Dy3NpO8 (space group I4/mmm, tetragonal) by r2SCAN => formation enthalpy -3.5 eV atom⁻¹
Rb3GdSc2O6 (space group C2/m, monoclinic) by r2SCAN => formation enthalpy -2.9 eV atom⁻¹